With r2SCAN+rVV10 with HSE06 band edges, we obtain for a vanadium-for-antimony substitution in stibnite (antimony(III) sulfide) (Wyckoff 4c, CN = 5 (S), d_avg = 2.70 Å) (remark: such peaks were too low in GaN; this method missed its lab check on levels) a luminescence band maximum for radiative capture of an electron by the defect with charge +1 of 0.54 eV.
Calculations on an antimony-for-silicon substitution in zirconium(IV) silicate (ZrSiO₄) (I4₁/amd, tetragonal) with r2SCAN with HSE06 band edges (remark: a charge may not be stable; such peaks were too low in GaN; this method missed its lab check on levels) yield a free-to-bound emission peak (radiative hole capture, initial q = 0) of 2.15 eV.
With r2SCAN+rVV10 with HSE06 band edges, we obtain for a chromium interstitial defect in clausthalite (lead monoselenide) (remark: a lower state may be missing; a charge may not be stable; such peaks were too low in GaN; this method missed its lab check on levels) a luminescence band maximum for radiative capture of an electron by the defect with charge +2 of 0.32 eV.
With r2SCAN with HSE06 band edges, we obtain for a bromine-for-oxygen substitution in yttrium aluminum garnet (Y₃Al₅O₁₂) (remark: such peaks were too low in GaN; this method missed its lab check on levels) a luminescence band maximum for radiative capture of an electron by the defect with charge +2 of 3.98 eV.
Calculations on a cobalt interstitial defect in 2H-molybdenum(IV) selenide (P6₃/mmc, hexagonal) with r2SCAN+rVV10 with HSE06 band edges (remark: a lower state may be missing; a charge may not be stable; such peaks were too low in GaN) yield a free-to-bound emission peak (radiative hole capture, initial q = 0) of 0.58 eV.
With r2SCAN+rVV10 with HSE06 band edges, we obtain for a chromium interstitial defect in rhombohedral indium(II) selenide (remark: a lower state may be missing; a charge may not be stable; such peaks were too low in GaN) a luminescence band maximum for radiative capture of an electron by the defect with charge +2 of 0.80 eV.
Calculations on a platinum-for-barium substitution in rhombohedral barium titanium oxide with r2SCAN with HSE06 band edges (remark: a charge may not be stable; such peaks were too low in GaN) yield a luminescence band maximum for radiative capture of an electron by the defect with charge +1 of 1.26 eV.
With r2SCAN with HSE06 band edges, we obtain for Pb on In's site in InAl3As4 (P-43m) (an ordered alloy) (remark: such peaks were too low in GaN; this method missed its lab check on levels) a free-to-bound emission peak (radiative hole capture, initial q = 0) of 1.30 eV.
Calculations on Ru on Bi's site in rhombohedral Bi2Te3 (R-3m) with r2SCAN+rVV10 with HSE06 band edges (remark: a charge may not be stable; such peaks were too low in GaN; this method missed its lab check on levels) yield a luminescence band maximum for radiative capture of an electron by the defect with charge 0 of 0.41 eV.
With r2SCAN with HSE06 band edges, we obtain for an iridium-for-cadmium substitution in zincblende cadmium(II) sulfide (remark: such peaks were too low in GaN) a free-to-bound emission peak (radiative hole capture, initial q = 0) of 0.78 eV.
With r2SCAN with HSE06 band edges, we obtain for a rhenium-for-lithium substitution in ferroelectric lithium metaniobate (remark: a charge may not be stable; such peaks were too low in GaN) a free-to-bound emission peak (radiative hole capture, initial q = +3) of 1.49 eV.